Simulation summary

[DFT-HSE06] ordered InP0.25As0.25Sb0.5 (P-42m): theoretical min. direct gap = 0.197 eV
[SOGGA] ordered W1.5Mo1.5Ru (P-4m2): mean atomic volume = 15 A^3/atom